Calculated properties

LDA on r2SCAN+rVV10 geometries predicts that a short-circuited Pt(111)/Hf<sub>0.5</sub>Zr<sub>0.5</sub>O<sub>2</sub>(111)/Pt(111) capacitor with the film in the ferroelectric Pca2_1 phase (6 cation planes thick, ordered alloy, fcc Pt strained to fit the film, abrupt single-domain model, polarization counted from cubic fluorite, with 1/2 O added for each outermost cation at its top interface, polarized toward the top interface) (remark: not checked against measurements; an electrode reconstructed; the film became distorted at an interface; an electrode reconstructed in the reference capacitor; includes any change in the interface's reconstruction) has an energy change from the stoichiometric interface (relative to O2 at 0 K, uncorrected) of -1.94 eV per O added.

spin-polarized r2SCAN+rVV10 on geometries relaxed without spin predicts that a shorted capacitor of polar (Pca21) Hf0.5Zr0.5O2 (001) between Ta-ended TaN(111) electrodes (8 cation planes thick, ordered alloy, rock-salt TaN strained to fit the film, abrupt single-domain model, polarization counted from cubic fluorite, with 1 O added for each outermost cation at its top interface, polarized toward the top interface) (remark: not checked against measurements; an electrode reconstructed; an electrode reconstructed in the reference capacitor; includes any change in the interface's reconstruction) has an energy change from the stoichiometric interface (relative to O2 at 0 K, uncorrected) of -4.86 eV per O added.

r2SCAN+rVV10 gives the Mo/o-HfO<sub>2</sub>/Mo stack in short circuit ((001)-oriented Pca2_1 film, (110)-oriented metal) (8 cation planes thick, bcc Mo strained to fit the film, abrupt single-domain model, polarization counted from cubic fluorite, with 1/2 O added for each outermost cation at its top interface, polarized away from the top interface) (remark: not checked against measurements; includes any change in the interface's reconstruction) an energy change from the stoichiometric interface (relative to O2 at 0 K, uncorrected) of -4.36 eV per O added.

RPBE on r2SCAN+rVV10 geometries gives a ferroelectric Pca2_1 Hf<sub>0.5</sub>Zr<sub>0.5</sub>O<sub>2</sub>(001) film sandwiched between O-terminated IrO<sub>2</sub>(100) electrodes under short-circuit conditions (8 cation planes thick, ordered alloy, rutile IrO2 strained to fit the film, abrupt single-domain model, polarization counted from cubic fluorite, with 1 O added for each outermost cation at its top interface, polarized away from the top interface) (remark: not checked against measurements; the film became distorted at an interface; the reference film became distorted at an interface; includes any change in the interface's reconstruction) an energy change from the stoichiometric interface (relative to O2 at 0 K, uncorrected) of 0.99 eV per O added.

PBEsol on r2SCAN+rVV10 geometries gives a short-circuited CoSi<sub>2</sub>(001)/Hf<sub>0.5</sub>Zr<sub>0.5</sub>O<sub>2</sub>(001)/CoSi<sub>2</sub>(001) capacitor with a ferroelectric Pca2_1 film and Si-terminated electrodes (8 cation planes thick, ordered alloy, fluorite-type CoSi2 strained to fit the film, abrupt single-domain model, polarization counted from cubic fluorite, with 1/2 O added for each outermost cation at its top interface, polarized away from the top interface) (remark: not checked against measurements; the electrode is strained by up to 5.1%; includes any change in the interface's reconstruction) an energy change from the stoichiometric interface (relative to O2 at 0 K, uncorrected) of -3.74 eV per O added.

RPBE on r2SCAN+rVV10 geometries predicts that the W/o-ZrO<sub>2</sub>/W stack in short circuit ((001)-oriented Pca2_1 film, (110)-oriented metal) (8 cation planes thick, bcc W strained to fit the film, abrupt single-domain model, polarization counted from cubic fluorite, with 1/2 O added for each outermost cation at its top interface, polarized toward the top interface) (remark: not checked against measurements; includes any change in the interface's reconstruction) has an energy change from the stoichiometric interface (relative to O2 at 0 K, uncorrected) of -3.44 eV per O added.